DFT results

With rev-vdW-DF2, we obtain for interstitial O in the subsurface of Al-terminated RuAl(100) (the most weakly bound atom of an adsorbed layer of 5.6 O atoms/nm² (4 per cell), with the others left on the surface, most stable site up to 2.15 Å deep) (remark: metastable, as a structure with another adatom moved lies lower) a z(O) − z(top atoms of clean surface) of -0.58 angstrom, a nearest-neighbor O–Al distance of 1.82 angstrom, a nearest-neighbor O–Ru distance of 1.96 angstrom, a minimum separation between this O and the remaining O adatoms of 2.33 angstrom and a Bader effective charge of O of -1.36 e.

With rev-vdW-DF2, we obtain for interstitial O in the subsurface of Si-terminated TaSi$_2$(10-12) (the most weakly bound atom of an adsorbed layer of 9.8 O atoms/nm² (10 per cell), with the others left on the surface, most stable site 2.15 to 4.3 Å deep) a z(O) − z(top atoms of clean surface) of -3.63 angstrom, a nearest-neighbor O–Si distance of 1.69 angstrom, a nearest-neighbor O–Ta distance of 2.28 angstrom, a minimum separation between this O and the remaining O adatoms of 4.34 angstrom and a Bader effective charge of O of -1.66 e.